First-principles data

| Formula | Space group | System | Functional | Computed smallest valence-to-conduction band gap at the same k-point [eV] | experiment |
|---|---|---|---|---|---|
| In2Ga2PSb3 | Cm | at 1.5 GPa | r2SCAN+D3(BJ) | 0.544 | - |
| ordered Ga0.6Al0.4Sb | Imm2 | - | DD-RSH-CAM | 1.249 | Ga0.6Al0.4Sb (alloy, F-43m): band gap 1.16 eV (300 K, cast ingot, p-type 8.6e17 to 2.8e18 cm-3, optical) |
| ordered Ge0.5Si0.5O2 | Cmmm | -2% biaxial strain parallel to (001) | DFT (r2SCAN) | 4.283 | - |
| post-perovskite MgSiO3 | - | -1% strain applied along the [010] axis | DD-r2SCANH | 9.088 | unstrained MgSiO3 (enstatite, Pbca): band gap 8.8 eV (300 K, normal-incidence specular reflectance) |
| Cs3RbAu2As2 | Pm | - | revM11 | 5.439 | - |
| CsRbHOBr | P1 | on the lattice of CsRbHOCl | hybrid DFT (HSE06) | 4.908 | - |
| LaInF6 | Fm-3m | +2% biaxial strain in (001), no Poisson relaxation | DSH+SOC | 12.54 | - |
| ScN | P-6m2 | - | MS2 | 0.174 | ScN (rock-salt, Fm-3m): smallest direct gap 2.1 eV |
| Ag2GeTe3 | Cmc2_1 | using the Ag2SiTe3 cell parameters | hybrid DFT (HSE06) | 0.763 | - |
| Li2TlAsCl6 | R-3 | - | RS-DDH | 4.699 | - |
| OsO4 | I-42m | - | r2SCAN+rVV10+SOC | 3.643 | - |
| ordered ZnS0.5Se0.5 | P3m1 | -0.5% biaxial strain parallel to (0001) | TASK | 3.148 | - |